Simulation summary

formula & symmetry & case & functional & result \\
\hline
YNi2RuGa4 & R-3m & 99Ru Mössbauer spectrum & DFT (r2SCAN) & ruthenium isomer shift referenced to metallic ruthenium -0.51 mm/s; quadrupolar coupling constant at the Ru nucleus -0.17 mm/s; EFG tensor eigenvalue V$_{zz}$ for Ru -2.22 ×10²¹ V/m²; asymmetry parameter of the electric field gradient at Ru 0.00 \\
Ca2 In1 La1 N1 & P4/mmm & - & r2SCAN+rVV10 & C11 95.4 GPa; C12 33.4 GPa; C13 41.1 GPa; C33 126 GPa; C44 45.2 GPa; C66 39.1 GPa \\
In5 S7 & C2/m & - & DFT (r2SCAN) & reflectivity (450 nm) 24 %; reflectivity (550 nm) 28 %; reflectivity (633 nm) 27 %; reflectivity (650 nm) 26 % \\
MgSn(SO4)3 & R3c & - & hybrid DFT (HSE06) & computed VBM–CBM gap 4.60 eV \\
C$_{14}$H$_{6}$N$_{4}$O$_{7}$ & P2$_{1}$ & - & DFT (r2SCAN) & r²SCAN bandgap excluding SOC 1.70 eV \\
B1 Cr1 Zr1 & P4/nmm & - & DFT (r2SCAN) & average Zr Bader charge 1.28 e; average Cr Bader charge 0.39 e; average B Bader charge -1.63 e \\
Cu1 Pt6 Rh2 & C2/m & - & DFT (r2SCAN) & shortest Pt–Cu bond length 2.68 Å; shortest Pt–Pt bond length 2.69 Å; shortest Rh–Pt bond length 2.69 Å \\
Au15 Ba2 Pd2 & R-3m & - & DFT (r2SCAN) & (ρλ)_max (worst transport axis) 22.4 ×10⁻¹⁶ Ω m² \\